amorphous Ga-Zn oxide (Ga:Zn = 1:2), O atom (bonded to 2 Ga and 2 Zn; 3.21 Å from the defect) at an O vacancy (charge +2; the missing O was bonded to 2 Ga and 2 Zn; nearest metals Ga at 2.1 Å, Zn at 2.4 Å, Zn at 2.8 Å, Ga at 3.0 Å and Zn at 3.4 Å)
functional: r2SCAN
remark: not checked against measurements; a learned potential made the glass; includes a lasting rearrangement of the glass; without the cell's charged background, about 0.2 eV higher per unit of positive charge; with the core hole its sign may differ
initial-state O 1s core-level binding energy shift relative to the O average in the defect-free film: 0.91 eV
initial-state O 1s core-level binding energy shift relative to the same atom in the defect-free structure: 0.04 eV

amorphous In$_{2}$O$_{3}$ (a-In$_{2}$O$_{3}$), O atom (bonded to 4 In; 3.62 Å from the defect) at an O vacancy holding two H (charge +2; as one H on metal and a hydroxyl; the missing O was bonded to 4 In; nearest metals In at 1.9 Å, In at 2.2 Å, In at 2.3 Å, In at 2.5 Å and In at 3.7 Å)
functional: r2SCAN
remark: not checked against measurements; a learned potential made the glass; without the cell's charged background, about 0.2 eV higher per unit of positive charge; with the core hole its sign may differ
initial-state O 1s core-level binding energy shift relative to the O average in the defect-free film: -0.18 eV
initial-state O 1s core-level binding energy shift relative to the same atom in the defect-free structure: 0.06 eV

amorphous indium gallium zinc oxide with an atomic ratio of In:Ga:Zn = 1:3:6, O atom (neighbours Ga at 1.83 Å (which has 4 O), Ga at 1.85 Å (4 O), Ga at 2.05 Å (6 O)), melt-quench model no. 3, without defects
functional: r2SCAN
remark: not checked against measurements; a learned potential made the glass
initial-state O 1s core-level binding energy shift relative to the O average in the defect-free film: 0.24 eV

amorphous indium gallium zinc oxide with an atomic ratio of In:Ga:Zn = 10:1:1, O atom (bonded to 3 In; 3.94 Å from the defect) at interstitial H (charge -1; as H on metal; nearest metals In at 1.9 Å, In at 2.2 Å, In at 2.6 Å, In at 3.2 Å and In at 3.3 Å)
functional: r2SCAN
remark: not checked against measurements; a learned potential made the glass; usually not the lowest form at this charge; without the cell's charged background, about 0.2 eV higher per unit of positive charge; with the core hole its sign may differ
initial-state O 1s core-level binding energy shift relative to the O average in the defect-free film: -0.18 eV
initial-state O 1s core-level binding energy shift relative to the same atom in the defect-free structure: -0.16 eV

amorphous indium gallium zinc oxide with an atomic ratio of In:Ga:Zn = 1:3:2, O atom (bonded to 2 Ga and 2 Zn; 3.55 Å from the defect) at interstitial H (charge +1; as a hydroxyl; nearest metals Zn at 2.4 Å, Zn at 2.5 Å, Ga at 2.6 Å, Zn at 2.7 Å and In at 2.7 Å)
functional: r2SCAN
remark: not checked against measurements; a learned potential made the glass; without the cell's charged background, about 0.2 eV higher per unit of positive charge; with the core hole its sign may differ
initial-state O 1s core-level binding energy shift relative to the O average in the defect-free film: 0.31 eV
initial-state O 1s core-level binding energy shift relative to the same atom in the defect-free structure: 0.11 eV

amorphous In-Ga-Zn oxide (In:Ga:Zn = 4:2:3), O atom (bonded to 1 In, 1 Ga and 2 Zn; to 1 In, 1 Ga and 1 Zn without the defect; 1.45 Å from the defect) at interstitial H (charge -1; as a hydroxyl; nearest metals Ga at 2.2 Å, Zn at 2.2 Å, Ga at 2.5 Å, Zn at 2.6 Å and In at 3.1 Å)
functional: r2SCAN
remark: not checked against measurements; a learned potential made the glass; metals trap two of the electrons, and in HSE06 such forms are almost never as stable as charge +1; includes a lasting rearrangement of the glass; without the cell's charged background, about 0.2 eV higher per unit of positive charge; with the core hole its sign may differ
initial-state O 1s core-level binding energy shift relative to the O average in the defect-free film: -0.73 eV
initial-state O 1s core-level binding energy shift relative to the same atom in the defect-free structure: -0.46 eV

amorphous InGaZnO4 of low density (4.75 g/cm³), O atom (bonded to 2 Ga and 1 Zn; 3.83 Å from the defect) at interstitial H (charge -1; as a hydroxyl; nearest metals Ga at 2.3 Å, Zn at 2.5 Å, Ga at 2.7 Å, Ga at 2.8 Å and Zn at 3.0 Å)
functional: r2SCAN
remark: not checked against measurements; a learned potential made the glass; it may ionize in a larger cell; metals trap two of the electrons, and in HSE06 such forms are almost never as stable as charge +1; includes a lasting rearrangement of the glass; without the cell's charged background, about 0.2 eV higher per unit of positive charge; with the core hole its sign may differ
initial-state O 1s core-level binding energy shift relative to the O average in the defect-free film: 0.27 eV
initial-state O 1s core-level binding energy shift relative to the same atom in the defect-free structure: 0.13 eV

amorphous In-Ga-Zn oxide (In:Ga:Zn = 3:1:2), O atom (bonded to 2 In and 1 Ga; 3.16 Å from the defect) at interstitial H (charge +1; as a hydroxyl; nearest metals In at 2.6 Å, In at 2.6 Å, In at 2.7 Å, In at 3.1 Å and In at 3.3 Å)
functional: r2SCAN
remark: not checked against measurements; a learned potential made the glass; without the cell's charged background, about 0.2 eV higher per unit of positive charge; with the core hole its sign may differ
initial-state O 1s core-level binding energy shift relative to the O average in the defect-free film: 0.08 eV
initial-state O 1s core-level binding energy shift relative to the same atom in the defect-free structure: 0.01 eV

a-In-Zn-O (cation ratio In:Zn = 1:2), O atom (neighbours Zn at 1.91 Å (which has 4 O), Zn at 1.94 Å (4 O), Zn at 1.97 Å (4 O), Zn at 2.01 Å (4 O)), melt-quench model no. 2, without defects
functional: r2SCAN
remark: not checked against measurements; a learned potential made the glass
initial-state O 1s core-level binding energy shift relative to the O average in the defect-free film: 0.12 eV

amorphous indium gallium zinc oxide with an atomic ratio of In:Ga:Zn = 5:1:6, O atom (bonded to 1 In and 3 Zn; 2.98 Å from the defect) at interstitial H (charge -1; as a hydroxyl; nearest metals Zn at 2.4 Å, Zn at 2.5 Å, In at 2.5 Å, Zn at 2.5 Å and In at 2.9 Å)
functional: r2SCAN
remark: not checked against measurements; a learned potential made the glass; metals trap two of the electrons, and in HSE06 such forms are almost never as stable as charge +1; includes a lasting rearrangement of the glass; without the cell's charged background, about 0.2 eV higher per unit of positive charge; with the core hole its sign may differ
initial-state O 1s core-level binding energy shift relative to the O average in the defect-free film: -0.14 eV
initial-state O 1s core-level binding energy shift relative to the same atom in the defect-free structure: -0.40 eV

amorphous indium gallium zinc oxide with an atomic ratio of In:Ga:Zn = 2:1:2, O atom (bonded to 2 In and 1 Zn; 3.84 Å from the defect) at an O vacancy holding one H (charge -1; as H on metal; the missing O was bonded to 2 In and 2 Zn; nearest metals In at 2.2 Å, In at 2.2 Å, Zn at 2.5 Å, Zn at 2.9 Å and Zn at 3.0 Å)
functional: r2SCAN
remark: not checked against measurements; a learned potential made the glass; it may ionize in a larger cell; metals trap two of the electrons, and in HSE06 such forms are almost never as stable as charge +1; includes a lasting rearrangement of the glass; without the cell's charged background, about 0.2 eV higher per unit of positive charge; with the core hole its sign may differ
initial-state O 1s core-level binding energy shift relative to the O average in the defect-free film: -0.50 eV
initial-state O 1s core-level binding energy shift relative to the same atom in the defect-free structure: 0.05 eV

a-In-Ga-O (cation ratio In:Ga = 3:1), O atom (bonded to 3 In and 1 Ga; 3.95 Å from the defect) at interstitial H (charge -1; as H on metal; nearest metals In at 1.8 Å, In at 1.9 Å, Ga at 3.1 Å, In at 3.2 Å and In at 3.4 Å)
functional: r2SCAN
remark: not checked against measurements; a learned potential made the glass; usually not the lowest form at this charge; includes a lasting rearrangement of the glass; without the cell's charged background, about 0.2 eV higher per unit of positive charge; with the core hole its sign may differ
initial-state O 1s core-level binding energy shift relative to the O average in the defect-free film: 0.05 eV
initial-state O 1s core-level binding energy shift relative to the same atom in the defect-free structure: -0.26 eV